First-principles data

- amorphous Ga-Zn oxide (Ga:Zn = 5:1), O atom (neighbours Ga at 1.89 Å (which has 4 O), Ga at 1.91 Å (5 O), Ga at 2.05 Å (5 O); 2.55 Å from the defect) at an O vacancy (charge +2; the missing O was bonded to 3 Ga and 1 Zn; nearest metals Ga at 1.9 Å, Ga at 2.3 Å, Zn at 2.5 Å, Ga at 2.8 Å and Ga at 3.0 Å), 1 eV broadening, energy scale calibrated to ZnO's measured peak: LAK with a full core hole on r²SCAN geometries (remark: not checked against measurements; a learned potential made the glass; includes a lasting rearrangement of the glass) peak cross-section of the O K-edge absorption (1st of 3 peaks) 1.62 Mb, peak cross-section of the O K-edge absorption (2nd of 3 peaks) 0.80 Mb, peak cross-section of the O K-edge absorption (3rd of 3 peaks) 0.51 Mb
- (CH3)2NNH2 on Mo(110) at an initial Cp coverage of 2.3 nm⁻², supercell area of 1.75 nm²: optB88-vdW//rev-vdW-DF2 (remark: the same calculation in rev-vdW-DF2 missed its lab check on clean surfaces; the clean surface's cell may differ in width) change in adsorption energy from the clean surface (positive if weaker) 0.58 eV
- In-Zn-O in the amorphous phase (In:Zn at. ratio 2:1), O atom (neighbours Zn at 2.16 Å (which has 4 O), In at 2.26 Å (6 O), In at 2.32 Å (6 O), In at 2.32 Å (6 O)), quenched structure 6, no defects, broadening of 1 eV, energy axis shifted so the ZnO peak matches experiment: r²SCAN with a full core hole (remark: not checked against measurements; a learned potential made the glass) peak cross-section of the O K-edge absorption (1st of 3 peaks) 1.05 Mb, peak cross-section of the O K-edge absorption (2nd of 3 peaks) 0.77 Mb, peak cross-section of the O K-edge absorption (3rd of 3 peaks) 0.36 Mb
- amorphous oxide with a metal composition of In:Ga:Zn = 3:1:1, O atom (neighbours In at 2.20 Å (which has 6 O), In at 2.25 Å (6 O), In at 2.34 Å (6 O), In at 2.44 Å (4 O); 3.35 Å from the defect) at an O vacancy holding one H (charge -1; as H on metal; the missing O was bonded to 4 In; nearest metals In at 2.2 Å, In at 2.3 Å, In at 2.5 Å, In at 2.6 Å and Ga at 3.5 Å): LAK on r²SCAN geometries (remark: such values missed their lab check; a learned potential made the glass; it may ionize in a larger cell; metals trap two of the electrons, and in HSE06 such forms are almost never as stable as charge +1; the sign means little, as η is near 1) quadrupole coupling C_Q of ¹⁷O 2.30 MHz, field-gradient asymmetry η 0.92
- monoclinic O2Zr (P2_1/c, No. 14), Ta–La complex (Ta_Zr–La_Zr), charge -1, spin 1/2, about C1 symmetry, nucleus: La with 7 O at 2.27 to 2.46 Å, part of the defect, 3.38 Å from the atom with the most spin: DD-PBE0 on HSE06 geometries net spin on the atom (in its Voronoi cell) 0.002 electrons
- bilayer of a-HfO2 on top of a-Al2O3, O atom (bonded to 4 Hf at 2.06 to 2.51 Å; 2.6 Å from the defect's centre; 4.3 Å into the amorphous HfO2 from the interface) at an O vacancy (charge -2; spin moment 2 μB; 5.1 Å into the amorphous HfO2 from the interface) in a stack: r²SCAN ΔSCF on HSE06 geometries (remark: atoms' shifts narrowly missed their lab check; one small model of the interface; the mean of any spin-split line; includes a wider rearrangement of the stack) core-level O 1s binding-energy shift (relative to the same atom without the defect) -0.33 eV
- single Re atom on free-standing ML 1T-PtSe2 with a top-bottom Se vacancy pair at the shortest possible separation: HSE06+rVV10 on r²SCAN+rVV10 geometries (remark: not checked against measurements; may not be converged; a trap on the path costs more to leave) barrier to pass through the sheet from where it lands 0.98 eV
- the reaction SiHCl3* → SiHCl2* + Cl* on Ni/Si-terminated NiSi(111) precovered with 8.6 CO per nm², 1.16 nm² cell: r²SCAN+rVV10//rev-vdW-DF2 (remark: not checked against measurements; the surface itself rearranges; the layer rearranges into a higher form than its reference, and a lower one may exist) reaction energy (each species adsorbed separately) 0.00 eV
- amorphous Si3N4 functionalized with NH2 (4.3/nm²) and NH (4.3/nm²), etch step (*N)SiF3 + HF(g) + NH3(g) → *NH + NH3(g) + SiF4(g) (HF breaking the last Si-N back bond, with NH3 as the proton's relay; once the site has reacted with 2 HF), at the Si atom initially coordinated to three F at 1.57, 1.58 and 1.59 Å and one N at 1.68 Å, breaking the 1.68 Å bond, 1.16 nm² supercell: rev-vdW-DF2//r²SCAN+rVV10 (remark: not checked against measurements; its edge-sharing tetrahedra may be unusually reactive; one patch of a glass that a learned potential made; one site of one small amorphous model; the reference surface relaxed to a lower form; the surface is metastable, as it has a lower form) reaction energy (from the separated reactants to the separated products) -0.80 eV, reaction energy (from the separated reactants to the adsorbed products, before desorption) -2.02 eV, desorption energy of both gaseous products 1.22 eV
- reaction N2H4* → 2 NH2* on Ru(10-15) precovered with 1.8 PhEt per nm², 1.69 nm² cell, PhEt: ethylbenzene: harmonic transition-state theory on optB88-vdW//rev-vdW-DF2 (remark: the same calculation in rev-vdW-DF2 missed its lab check on clean surfaces' barriers) log10 of the forward rate constant in s⁻¹ (200 °C) 10.8, log10 of the forward rate constant in s⁻¹ (300 °C) 11.2, log10 of the forward rate constant in s⁻¹ (400 °C) 11.6, log10 of the backward rate constant in s⁻¹ (300 °C, per site at unit coverages) -12.9
- Ge(100)-(2×1) slab with one OH at the same end of every dimer in a row and one H at the opposite end, Si atom (in ClH2Si; bonded to 2 H and Cl, and to O of the surface) of the adsorbed product of the step O-H* + SiH2Cl2 → O-SiH2Cl* + HCl, surface coverage 0.78 nm⁻²: r²SCAN on r²SCAN+rVV10 geometries (remark: the product may have lower forms) Bader charge of Si (ground state) 2.85 e, Bader charge of Si (with the core hole, counting its charge) 2.31 e, adsorbate's gain of Bader electrons with the core hole (which overstates the charge transfer) 0.32
- bulk ZnSe (F-43m) in which Na substitutes for 6.25% of the Zn (N_Na = 1.4×10²¹ cm⁻³), regularly spaced neutral dopants, constrained to the pristine r2SCAN cell, no SO coupling: DFT-r2SCAN (remark: the same calculation in HSE06 missed its lab check) rise of the absorption edge 0.500 eV, optical effective mass of the holes 0.864 m_e, unscreened plasma energy 1.48 eV
- parallel bilayer WSi2N4, stacking halfway between AbBcBbA BcCaCcB and AbBcBbA CaAbAaC (sites lettered from the bottom, anions in capitals), under a normal load of 8 GPa, stacking sequence read from the bottom, uppercase = anion: r²SCAN+rVV10 (remark: not checked against measurements) energy (enthalpy) relative to AbBcBbA BcCaCcB stacking 38.82 meV per unit cell, interlayer spacing between the facing atomic planes 2.669 Å
- adsorbate-free Ir(111) surface, ordered monolayer of the alcohol C10H5F17O (R-OH → RO* + ½ H2, R = 1H,1H,2H,2H-perfluorodecyl), 2.62 molecules per square nanometre, with 1 in the computational cell: rev-vdW-DF2 (remark: this kind of calculation missed its lab check) monolayer thickness (from the uncoated surface's top atom to the molecules', not counting H) 11.5 Å
- ordered Ga0.875Al0.125As (F-43m, No. 216), Re incorporated on the Al sublattice (Re_Al), atomically ordered alloy: DFT-r2SCAN distance from the Re atom to its nearest neighbour, As (charge +1) 2.41 Å, displacement of the Re atom from the lattice site (charge +1) 0.03 Å, distance from the Re atom to its nearest neighbour, As (charge 0) 2.40 Å, displacement of the Re atom from the lattice site (charge 0) 0.02 Å
- near-interface interstitial H atom in the HfO2-on-GaN(0001) stack, 1.1 Å into the amorphous HfO2 from interface 1, the Ga face, (0001), of GaN against HfO2, bonded to 1 O at charge +1, bonded to 1 Ga + 1 Hf at charge -1, Fermi level at the VBM of GaN, against H2 molecules: DFT-HSE06 (remark: one site in one model; its depth differs with its charge; not checked against measurements) formation energy (charge -1) 3.97 eV
- O vacancy near the a-Al2O3/monolayer-MoS2 interface, d = 4.4 Å from interface 1 into a-Al2O3, local coordination 3 × Al: HSE06+D3(BJ) (remark: one site in one model) net spin moment (charge state +1) 1 μB, shortest distance across the vacancy, Al-Al (charge state +1) 3.08 Å, largest Hirshfeld spin of one atom, on Al (charge state +1) 0.33 μB
- the reaction AlH(CH3)2* → AlH(CH3)* + CH3* on Al/Ni-terminated NiAl(110) precovered with 7.5 CH3 per nm², 0.94 nm² cell: optB88-vdW//rev-vdW-DF2 (remark: the same calculation in rev-vdW-DF2 missed its lab check on clean surfaces' barriers; the layer rearranges into a lower form than its reference; the barrier may be far too high, as the path may not begin at the reactant's lowest pose; counts from the reactant's rearranged layer; the top may be too high, as its layer is in a higher form than the reactant's) reverse activation barrier from the separately adsorbed products 0.98 eV
- fluorinated m-ZrO2(-111) with 18.0 F/nm², reaction Zr* + 4 F* + HCOOH(g) → Zr vacancy + ZrF3(HCOO)(g) + HF(g) at a top Zr atom (originally bonded to 6 F; already out on the surface, 6.4 Å from its lattice site), for a reconstructed variant of the surface, lateral cell area 1.33 nm²: HSE06-D3(BJ)//r²SCAN+rVV10 (remark: r2SCAN+rVV10 missed its lab check on which materials etch; the surface has many rebuilt forms, and lower ones may exist; the surface is metastable, as it has a lower form) overall reaction energy per atom removed 2.69 eV
- rhombohedral (R3m) InGaZnO4 in which 4% of the Zn is replaced by Hf ([Hf] = 4.9×10²⁰ cm⁻³), gallium and zinc occupying different crystal layers, neutral dopant superlattice, r2SCAN cell parameters of the undoped host, SOC excluded: LAK on r²SCAN geometries (remark: not checked against measurements) Fermi level above the conduction band edge (undoped host with as many electrons in rigid bands) 1.107 eV, density of states at the Fermi level (undoped host with as many electrons in rigid bands) 1.7e+21 per eV per cm³
- CdTe (100) (F-43m, No. 216), 19.7 Å slab, relaxed (1×1) cell, cleaved between planes 1.64 Å apart, Te- and Cd-terminated faces, Cd atom 2.05 Å below the topmost atom of the Cd-terminated face: DFT-r2SCAN (remark: the clean faces are a reconstruction, which may need heat to form; may depend on the slab's thickness) outward displacement from the bulk site 0.05 Å, lateral displacement from the bulk site 0.05 Å, Bader charge 0.55 e, shortest Cd-Te distance 2.837 Å, atomic magnetic moment 0.00 μB
- CH3-terminated amorphous SiO2 (4.1 Si-CH3 nm⁻²), O atom (in NO; bonded to N, and to Si of the surface) of reacted NO (turned into CH3NO (with CH3 from the slab, on Si)), surface coverage 0.69 nm⁻²: HSE06 ΔSCF on r²SCAN+rVV10 geometries (remark: not checked against measurements; one small patch, and a learned potential made the glass; other products may be lower) core-level O 1s binding-energy shift (relative to O bonded to 2 H in gaseous H2O) -1.61 eV
- fluorinated (110) surface of rutile GeO2 carrying 5.6 F/nm² in terminal positions and 5.6 F/nm² in bridging positions, 1.07 nm² supercell: HSE06//r²SCAN+rVV10 (remark: sensitive to the slab's thickness) highest occupied level of the slab's upper half (relative to vacuum) -10.74 eV, lowest unoccupied level of the slab's upper half (relative to vacuum) -6.68 eV
- hafnon (HfO4Si), Y–B complex (Y_Hf–B_Si), most favourable atomic arrangement for each defect charge: DFT-r2SCAN (remark: the supercell may bias an open shell's anisotropy; not checked against measurements) slope of the formation energy with tensile biaxial strain in the (001) plane (charge -1, Fermi level at the valence band top) -50 meV/%, slope of the formation energy with tensile strain under uniaxial stress along [100] (charge -1, Fermi level at the valence band top, minimum over orientations) -27 meV/%, slope of the formation energy with tensile strain under uniaxial stress along [100] (charge -1, Fermi level at the valence band top, maximum over orientations) -20 meV/%